the reaction chd* → cyclo[CH2CHCHCHCHCH]* + H* on Si-terminated TiSi(210) (axes b < c < a), chd: 1,3-cyclohexadiene / harmonic transition-state theory on optB88-vdW//rev-vdW-DF2 (remark: the same calculation in rev-vdW-DF2 missed its lab check on barriers) / log₁₀ of the forward rate constant kf (s⁻¹) at 200 °C 7.2 / log₁₀ of the forward rate constant kf (s⁻¹) at 300 °C 8.2 / log₁₀ of the forward rate constant kf (s⁻¹) at 400 °C 8.8 / log10 of the reverse rate coefficient in s⁻¹ per surface site at 300 °C, for unit coverages of the reacting species 10.5 / log10 of the reactive uptake coefficient per gas-surface collision at T = 300 °C -0.2
dissociation of adsorbed CH3CHC into CH2CHC* and H* on Al-terminated Al3Ta(110) / harmonic transition-state theory on r²SCAN+rVV10//rev-vdW-DF2 (remark: the same calculation in rev-vdW-DF2 missed its lab check on barriers) / log₁₀ of the forward rate constant kf (s⁻¹) at 200 °C -1.9 / log₁₀ of the forward rate constant kf (s⁻¹) at 300 °C 0.7 / log₁₀ of the forward rate constant kf (s⁻¹) at 400 °C 2.6 / log10 of the reverse rate coefficient in s⁻¹ per surface site at 300 °C, for unit coverages of the reacting species 6.3
the reaction CCH2CH2CH(O)CHC* → CCH2CHCH(O)CHC* + H* on Ru(0001) / harmonic transition-state theory on rev-vdW-DF2 (remark: this method missed its lab check on barriers) / log₁₀ of the forward rate constant kf (s⁻¹) at 200 °C 3.7 / log₁₀ of the forward rate constant kf (s⁻¹) at 300 °C 5.4 / log₁₀ of the forward rate constant kf (s⁻¹) at 400 °C 6.7 / log10 of the reverse rate coefficient in s⁻¹ per surface site at 300 °C, for unit coverages of the reacting species 7.2
the reaction MoOCl* → MoO* + Cl* on Mo(110) / harmonic transition-state theory on rev-vdW-DF2 (remark: this method missed its lab check on barriers) / log₁₀ of the forward rate constant kf (s⁻¹) at 200 °C 8.5 / log₁₀ of the forward rate constant kf (s⁻¹) at 300 °C 9.2 / log₁₀ of the forward rate constant kf (s⁻¹) at 400 °C 9.7 / log10 of the reverse rate coefficient in s⁻¹ per surface site at 300 °C, for unit coverages of the reacting species 10.6
elementary step CH2CHCCH2* + O* → CH2CCHCH* + OH* on Ir(111) / harmonic transition-state theory on optB88-vdW//rev-vdW-DF2 (remark: the same calculation in rev-vdW-DF2 missed its lab check on barriers) / base-10 logarithm of the per-site forward rate constant in s⁻¹ at 200 °C and unit coverages -0.8 / base-10 logarithm of the per-site forward rate constant in s⁻¹ at 300 °C and unit coverages 1.7 / base-10 logarithm of the per-site forward rate constant in s⁻¹ at 400 °C and unit coverages 3.5 / log10 of the reverse rate coefficient in s⁻¹ per surface site at 300 °C, for unit coverages of the reacting species 4.5
the reaction Ru(acac)2(CO)2* → Ru(acac)2(CO)* + CO* on Al-terminated RuAl(100), acac: acetylacetonate / harmonic transition-state theory on r²SCAN+rVV10//rev-vdW-DF2 (remark: the same calculation in rev-vdW-DF2 missed its lab check on barriers; the barrier may be far too high, as the path may not begin at the reactant's lowest pose) / log₁₀ of the forward rate constant kf (s⁻¹) at 200 °C -5.4 / log₁₀ of the forward rate constant kf (s⁻¹) at 300 °C -2.0 / log₁₀ of the forward rate constant kf (s⁻¹) at 400 °C 0.4 / log10 of the reverse rate coefficient in s⁻¹ per surface site at 300 °C, for unit coverages of the reacting species -13.5 / log10 of the reactive uptake coefficient per gas-surface collision at T = 300 °C 0.0
the reaction OSiO* → SiO* + O* on Al/Ni-terminated NiAl(110) / harmonic transition-state theory on optB88-vdW//rev-vdW-DF2 (remark: the same calculation in rev-vdW-DF2 missed its lab check on barriers) / log₁₀ of the forward rate constant kf (s⁻¹) at 200 °C 4.6 / log₁₀ of the forward rate constant kf (s⁻¹) at 300 °C 6.0 / log₁₀ of the forward rate constant kf (s⁻¹) at 400 °C 7.1 / log10 of the reverse rate coefficient in s⁻¹ per surface site at 300 °C, for unit coverages of the reacting species 11.7
reaction Ti(N(CH3)2)(Cp)* → Ti(N(CH3)2)* + (Cp)* on Si/Ti-terminated C54-TiSi2(131) (axes a < b < c) / harmonic transition-state theory on RPBE//rev-vdW-DF2 (remark: a much lower path may exist; the saddle is mainly another motion than the bond's breaking) / log₁₀ of the forward rate constant kf (s⁻¹) at 200 °C -6.7 / log₁₀ of the forward rate constant kf (s⁻¹) at 300 °C -3.0 / log₁₀ of the forward rate constant kf (s⁻¹) at 400 °C -0.5 / log10 of the reverse rate coefficient in s⁻¹ per surface site at 300 °C, for unit coverages of the reacting species 4.6
the reaction SiHCl2* → SiHCl* + Cl* on Co/Si-terminated CoSi2(110) / harmonic transition-state theory on RPBE//rev-vdW-DF2 / log₁₀ of the forward rate constant kf (s⁻¹) at 200 °C 8.6 / log₁₀ of the forward rate constant kf (s⁻¹) at 300 °C 9.3 / log₁₀ of the forward rate constant kf (s⁻¹) at 400 °C 9.9 / log10 of the reverse rate coefficient in s⁻¹ per surface site at 300 °C, for unit coverages of the reacting species 9.9
surface reaction Al(CH3)3F(ads) + TiF3(ads) → Al(CH3)2F(ads) + Ti(CH3)F3(ads) on Al-terminated Al3Ti(110) / harmonic transition-state theory on RPBE//rev-vdW-DF2 / base-10 logarithm of the per-site forward rate constant in s⁻¹ at 200 °C and unit coverages 9.6 / base-10 logarithm of the per-site forward rate constant in s⁻¹ at 300 °C and unit coverages 10.1 / base-10 logarithm of the per-site forward rate constant in s⁻¹ at 400 °C and unit coverages 10.5 / log10 of the reverse rate coefficient in s⁻¹ per surface site at 300 °C, for unit coverages of the reacting species 5.8
reaction cyclo[CH(SiI2)CHCHCHCH]* → cyclo[CH(SiI)CHCHCHCH]* + I* on Si-terminated hexagonal MoSi2(10-11) / harmonic transition-state theory on r²SCAN+rVV10//rev-vdW-DF2 (remark: the same calculation in rev-vdW-DF2 missed its lab check on barriers; the surface itself rearranges; no saddle, as the path falls straight to the products) / log₁₀ of the forward rate constant kf (s⁻¹) at 200 °C 6.9 / log₁₀ of the forward rate constant kf (s⁻¹) at 300 °C 7.7 / log₁₀ of the forward rate constant kf (s⁻¹) at 400 °C 8.2 / log10 of the reverse rate coefficient in s⁻¹ per surface site at 300 °C, for unit coverages of the reacting species -2.4
the reaction HCHO* → HCO* + H* on Cu(111) / harmonic transition-state theory on RPBE//rev-vdW-DF2 (remark: the reactant is unbound in this method, so this means little) / log₁₀ of the forward rate constant kf (s⁻¹) at 200 °C 7.1 / log₁₀ of the forward rate constant kf (s⁻¹) at 300 °C 8.2 / log₁₀ of the forward rate constant kf (s⁻¹) at 400 °C 9.0